Calculated properties

Formula	Space group	Method	Result
Sn$_{3}$Bi$_{2}$Se$_{6}$	#166	r2SCAN+rVV10	nearest-neighbour Bi–Se distance 2.86 Å; nearest-neighbour Sn–Se distance 2.97 Å
AlGaTe$_{3}$	#9	r2SCAN+rVV10	nearest-neighbour Al–Te distance 2.55 Å; nearest-neighbour Ga–Te distance 2.57 Å
Ag$_{2}$SiTe$_{3}$	#9	r2SCAN+rVV10	nearest-neighbour Si–Te distance 2.48 Å; nearest-neighbour Ag–Te distance 2.73 Å
BiTlTe$_{2}$	#166	r2SCAN+rVV10	nearest-neighbour Bi–Te distance 3.15 Å; nearest-neighbour Tl–Te distance 3.38 Å
MnCs$_{3}$O$_{3}$	#2	r²SCAN	nearest-neighbour Mn–O distance 1.85 Å; nearest-neighbour Cs–O distance 2.85 Å
InZr$_{2}$P$_{3}$O$_{12}$	#167	r²SCAN	nearest-neighbour P–O distance 1.53 Å; nearest-neighbour Zr–O distance 2.07 Å; nearest-neighbour In–O distance 2.90 Å
CuLa$_{2}$SbS$_{5}$	#46	r²SCAN	nearest-neighbour Cu–S distance 2.22 Å; nearest-neighbour Sb–S distance 2.48 Å; nearest-neighbour La–S distance 2.90 Å
CuCoSnS4	Imma	r²SCAN	nearest-neighbour Cu–S distance 2.29 Å; nearest-neighbour Co–S distance 2.30 Å; nearest-neighbour Sn–S distance 2.53 Å
parkerite-type Bi$_{2}$Rh$_{3}$S$_{2}$	-	r²SCAN	nearest-neighbour Rh–S distance 2.29 Å; nearest-neighbour Rh–Bi distance 2.70 Å
CuCaO$_{2}$	#63	r²SCAN	nearest-neighbour Cu–O distance 1.90 Å; nearest-neighbour Ca–O distance 2.29 Å
calcium ferrite-type MgAl2O4	Pnma	r²SCAN	nearest-neighbour Al–O distance 1.84 Å; nearest-neighbour Mg–O distance 2.15 Å
Ba3(BO3)(PO4)	P63mc	r²SCAN	nearest-neighbour B–O distance 1.39 Å; nearest-neighbour P–O distance 1.54 Å; nearest-neighbour Ba–O distance 2.54 Å
Nb$_{2}$Cs$_{5}$S$_{4}$Br$_{9}$	#71	r2SCAN+rVV10	shortest S–S distance 2.01 Å; nearest-neighbour Nb–S distance 2.50 Å; nearest-neighbour Nb–Br distance 2.70 Å; nearest-neighbour Cs–Br distance 3.49 Å
Ti$_{2}$PbO$_{6}$	#12	r²SCAN	nearest-neighbour Ti–O distance 1.87 Å; nearest-neighbour Pb–O distance 2.13 Å
La6UO12	R-3	r²SCAN	nearest-neighbour U–O distance 2.10 Å; nearest-neighbour La–O distance 2.36 Å
NbSbO$_{4}$	#33	r²SCAN	nearest-neighbour Nb–O distance 1.84 Å; nearest-neighbour Sb–O distance 2.02 Å
Co2Mn3O8	Pmn21	r2SCAN+U	nearest-neighbour Mn–O distance 1.85 Å; nearest-neighbour Co–O distance 1.93 Å
Hg3Se2S	Cc	r2SCAN+rVV10	nearest-neighbour Hg–S distance 2.55 Å; nearest-neighbour Hg–Se distance 2.65 Å
Cu$_{2}$Bi$_{2}$O$_{2}$TeSe	#99	r²SCAN	nearest-neighbour Bi–O distance 2.32 Å; nearest-neighbour Cu–Se distance 2.48 Å; nearest-neighbour Cu–Te distance 2.67 Å
TiTe$_{3}$O$_{8}$	#206	r²SCAN	nearest-neighbour Te–O distance 1.88 Å; nearest-neighbour Ti–O distance 1.96 Å
MgCdS2	R3m	r²SCAN	nearest-neighbour Mg–S distance 2.45 Å; nearest-neighbour Cd–S distance 2.53 Å
KGdPdO3	C2/m	r²SCAN	nearest-neighbour Pd–O distance 1.97 Å; nearest-neighbour Gd–O distance 2.27 Å; nearest-neighbour K–O distance 2.62 Å
Zr$_{8}$Y$_{2}$O$_{19}$	#115	r²SCAN	nearest-neighbour Y–O distance 2.08 Å; nearest-neighbour Zr–O distance 2.10 Å
Zn$_{2}$GeSe$_{4}$	#121	r²SCAN	nearest-neighbour Ge–Se distance 2.37 Å; nearest-neighbour Zn–Se distance 2.46 Å
fluorite-type LuH$_{2}$	#225	r²SCAN	nearest-neighbour Lu–H distance 2.16 Å
TaMg$_{2}$N$_{3}$	#15	r²SCAN	nearest-neighbour Ta–N distance 1.92 Å; nearest-neighbour Mg–N distance 2.10 Å
Ce2AuP2O	P-1	r²SCAN	shortest P–P distance 2.21 Å; nearest-neighbour Ce–O distance 2.38 Å; nearest-neighbour Au–P distance 2.40 Å
ZrCrAgSe$_{4}$	#74	r²SCAN	nearest-neighbour Ag–Se distance 2.57 Å; nearest-neighbour Cr–Se distance 2.58 Å; nearest-neighbour Zr–Se distance 2.70 Å
KAl(CO$_{3}$)(OH)$_{2}$	#63	r²SCAN	nearest-neighbour H–O distance 0.97 Å; nearest-neighbour C–O distance 1.27 Å; nearest-neighbour Al–O distance 1.89 Å; nearest-neighbour K–O distance 2.77 Å
Li$_{2}$KAs	#59	r²SCAN	nearest-neighbour Li–As distance 2.60 Å; nearest-neighbour K–Li distance 3.38 Å
SnZrO$_{3}$	#148	r2SCAN+rVV10	nearest-neighbour Zr–O distance 2.09 Å; nearest-neighbour Sn–O distance 2.15 Å
LaHO	P4/nmm	r²SCAN	nearest-neighbour La–O distance 2.41 Å; nearest-neighbour La–H distance 2.50 Å